[r2SCAN] elemental silver (Ag), Au(Ag) defect (remark: the same calculation in PBEsol missed its lab check): isotropic elastic dipole (positive for lattice expansion) = 0.1 eV
[PBEsol] cubic cobalt metal (Co) [No. 225], Ru(Co) defect (remark: the same calculation in RPBE missed its lab check): isotropic elastic dipole (positive for lattice expansion) = 6.2 eV
[HSE06] elemental silicon (Si), Co(i) defect, minimum-energy geometry along the jump path (remark: the same calculation in r2SCAN missed its lab check): triply degenerate eigenvalue of the elastic dipole tensor (q = +1, E_F = E_v, > 0 for dilatation of the crystal) = 2.7 eV
[r2SCAN] cubic carbon (C) [No. 227], Os(C) defect, charge-state-specific ground-state geometry: principal value of the isotropic elastic dipole tensor, P, for q = 0 (positive = expansive) = 39.6 eV
[r2SCAN] aluminium (Al), Ge(Al) defect (remark: the same calculation in PBEsol missed its lab check): isotropic elastic dipole (positive for lattice expansion) = 1.0 eV
[HSE06] 3C-carborundum, He(i) defect, minimum-energy geometry along the jump path (remark: not checked against measurements): principal value of the isotropic elastic dipole tensor, P, for q = 0 (positive = expansive) = 5.4 eV
[HSE06] magnesia (MgO), V(O) defect, charge-state-specific ground-state geometry (remark: the supercell may bias an open shell's anisotropy; not checked against measurements): triply degenerate eigenvalue of the elastic dipole tensor (q = +1, E_F = E_v, > 0 for dilatation of the crystal) = 2.7 eV
[PBEsol] gold (Au), Pd(Au)-V(Au) pair, minimum-energy geometry along the jump path (remark: a rival form or path lies close; this method missed its lab check): isotropic elastic dipole (positive for lattice expansion) = -10.3 eV